La2CuSb4 in P-4m2
functional: r2SCAN+rVV10
permittivity at 633 nm (ε1): 3.7
permittivity at 633 nm (ε2): 9.2

La2Ge9 in Pmmn
functional: r2SCAN
electrons per atom (filled shells, La 5d): 2.2
band centre from the Fermi level (filled shells, La 5d): -2.66 eV
electrons per atom (filled shells, La 4f): 0.2
band centre from the Fermi level (filled shells, La 4f): -1.41 eV
electrons per atom (filled shells, Ge 4s): 1.4
band centre from the Fermi level (filled shells, Ge 4s): -8.23 eV

La2AuGe3 in Fmmm
functional: r2SCAN
mean interband ε2 from 800 to 2500 nm: 28

Cs3Eu2Cl9 in P-3m1
functional: HSE06
calculated band gap: 2.23 eV

La4IrTeSe2 in P2/m
functional: r2SCAN+rVV10
wavelength (dip in reflectance): 620 nm
reflectance (dip in reflectance): 22 %

Sc6InSi2 in Immm
functional: r2SCAN
energy of formation: -0.61 eV per atom

ZrTi2S in Pnma
functional: r2SCAN
states at the Fermi level: 0.52 per eV per atom

NaCaF3 in Pnma
functional: r2SCAN
mean Bader basin volume (Na): 8.8 Å³
mean Bader basin volume (Ca): 11.5 Å³
mean Bader basin volume (F): 17.0 Å³